{"compound": "Ti₃B₂", "space_group": "P4/mbm, no. 127", "system": "vanadium replacing Ti (12-fold site), site fraction 1/18", "method": "r2SCAN", "mean density of states in a window of roughly ±0.4 eV centred on E_F [states/eV per atom]": 0.906}
{"compound": "CaNiGa2", "space_group": "Cmcm", "system": "(110) surface, 11.2 Å film", "method": "HSE06", "E_vac − E_F [eV]": 4.46}
{"compound": "Ta₂WMo₆", "space_group": "C2/m, no. 12", "system": "(100) surface plane, 12.2-Å-thick slab", "method": "r2SCAN", "E_vac − E_F [eV]": 3.93}
{"compound": "Sc₆InAl₅", "space_group": "C2/m, no. 12", "system": "Cd replacing Al (site 3 of 3), site fraction 1/10", "method": "HSE06", "remark": "doubtful: it includes the strain energy of another functional's geometry", "substitution energy E_sub [eV]": 0.32}
{"compound": "Zn₂In₂S₅", "space_group": "R3m, no. 160", "system": "Ga replacing Zn (site 1 of 2), site fraction 1/8", "method": "r2SCAN+D3(BJ)", "lattice parameter a [angstrom]": 3.880, "cell length c [angstrom]": 45.62, "average nearest-neighbor distance at the 4-coordinate dopant site [angstrom]": 2.384, "change in cell volume per atom [%]": 1.321}
{"compound": "B2 CoFe", "space_group": "Pm-3m, no. 221", "system": "Al replacing Co, site fraction 1/16", "method": "PBEsol", "remark": "doubtful", "mean density of states in a window of roughly ±0.4 eV centred on E_F [states/eV per atom]": 0.862}
{"compound": "In6GaP5As2", "space_group": "Cm", "system": "neutral Ga-on-As antisite (site 2 of 2), 42-atom cell, from the pure elements", "method": "PET-OMAD-S+D3(BJ) (machine-learned potential)", "E_f [eV]": 1.72}
{"compound": "Y₃IrPdAgIn₃", "space_group": "P3, no. 143", "method": "HSE06", "mean density of states in a window of roughly ±0.4 eV centred on E_F [states/eV per atom]": 0.410}
{"compound": "PtNi₂Cu₅", "space_group": "I4/mmm, no. 139", "system": "(100) surface plane, 3.6-Å-thick slab", "method": "HISS", "calculated VBM–CBM gap [eV]": 0.00}
{"compound": "Sc₆Sn₂Si", "space_group": "P31m, no. 157", "system": "Y replacing Sc (12-fold site), site fraction 1/18", "method": "r2SCAN", "substitution energy E_sub [eV]": 0.41}
{"compound": "NaLi₂CrO₄", "space_group": "I-42m, no. 121", "system": "neutral missing Cr atom, 32-atom cell, chemical potentials of the pure elements", "method": "r2SCAN", "E_f [eV]": 11.90}
{"compound": "IrRh₂Zn", "space_group": "I-4m2, no. 119", "system": "(100) surface plane, 7.6-Å-thick slab", "method": "rev-vdW-DF2", "mean density of states in a window of roughly ±0.2 eV centred on E_F [states/eV per atom]": 1.003}